DFT results

1. SnCrO4 (space group I-4m2): HISS magnetization M 0.3 μB per atom
2. Ga8Ag3CuV2Zr2 (space group Fmm2): HSE06 spin polarization near the Fermi level -5.00 %, highest spin moment of any atom 2.446 μB
3. Mg5VO6 (space group C2/m): r²SCANh calculated largest eigenvalue gap in the neighborhood of the Fermi level 2.909 eV, calculated energy gap between occupied and unoccupied states 2.909 eV, highest spin moment of any atom 2.395 μB
4. MgSnSi2O7 (space group C2), Al substituting for Si, 1 in 6: PBEsol total magnetic moment per cell 1 μB, highest spin moment of any atom 0.338 μB
5. VCa2O4 (0 1 0) (space group Pbam), 4.6-Å-thick slab: HSEsol magnetization M 0.1 μB per atom
6. MgLa2Ge2 (space group P4/mbm), neutral Ge vacancy, 30-atom cell, from the pure elements: LDA (remark: doubtful: it includes the strain energy of another functional's geometry) defect formation enthalpy ΔH_f 2.5 eV
7. TiMoNi2Al4 (space group Pmm2), neutral Ni-on-Al antisite (next to 6 Al, 4 Mo and 2 Ni), 32-atom cell, from the pure elements: MACE-MPA-0 (machine-learned potential) defect formation enthalpy ΔH_f 0.5 eV
8. ScBi3O6 (space group P21/c): PBEsol bulk modulus B_0 129 GPa
9. PtRu6 (0001) (space group R-3m), 15.4-Å-thick slab: HSE06 workfunction 5.1 eV
10. In4N2PAs (space group P3m1), Ge substituting for P, 1 in 4: HISS density of electronic states g(E) within roughly 0.4 eV on either side of the Fermi level 0.103 states/eV per atom
11. Mn2GeS4 (space group Fd-3m), neutral Ge-on-Mn antisite, 28-atom cell: HSE12s total magnetic moment per cell 34.76 μB, highest spin moment of any atom 4.577 μB
12. V2NAs (space group P63/mmc), (11-20) surface, 4.6 Å film: PBEsol density of electronic states g(E) within roughly 0.2 eV on either side of the Fermi level 0.830 states/eV per atom
13. RbCaVI4Cl2 (space group C2): mBEEF highest spin moment of any atom 2.035 μB
14. ZrTiMo2Ge2 (space group Pmn21): PBEsol cell volume per atom 16 A^3/atom
15. ZnRh2Ta (space group I4/mmm): WC (remark: doubtful: it includes the strain energy of another functional's geometry) formation energy per atom -0.6 eV atom⁻¹
16. ZnCo2Sc2 (1 0 0) (space group Immm), 9.8-Å-thick slab: r2SCAN density of electronic states g(E) within roughly 0.2 eV on either side of the Fermi level 0.717 states/eV per atom
17. Ag6LaBa2, thin (10-10)-oriented layer, ~7 Å thick ({11-20} of the parent hexagonal lattice), outermost Ag replaced by Cd: PBEsol average nearest-neighbor distance 2.966 Å, height difference Δz between the highest and lowest atoms 4.894 Å, nearest-neighbor distance between a substituted site and the rest of the film 2.815 Å
18. Pt2ZrHfLa2 (0 0 1) (space group Ibam), 9.3-Å-thick slab: r2SCAN surface formation energy 1.4 J/m2
19. PtLa2Ge3 (space group Pmm2), La-site Ca (CaLa) (next to 8 Ge and 4 Pt), substitution level 1/8: r²SCAN+SOC (remark: doubtful: it includes the strain energy of another functional's geometry) substitutional energy 0.8 eV
20. Ba2Mg4InGa3 (space group P-4m2), Ge substituting for In, 1 in 4: HISS density of electronic states g(E) within roughly 0.4 eV on either side of the Fermi level 0.507 states/eV per atom
21. AlBiO3, thin (100)-oriented layer, ~8 Å thick, indexed on the ordered crystal's axes, outermost Bi replaced by Y: r2SCAN IP 6.2 eV
22. AlIn2F6 (0 1 0) (space group C2/m), 7.2-Å-thick slab: r2SCAN average nearest-neighbor distance 1.873 Å, vertical distance between the film's topmost and bottommost nuclei 5.915 Å, minimum distance between any two atoms 1.785 Å
23. CdO (space group I4/mcm), (101) surface, 8.0 Å film: rev-vdW-DF2 IP 5.5 eV
24. Sn2La2Sr (1 0 0) (space group P4/mbm), 13.5-Å-thick slab: HSE06 workfunction 3.6 eV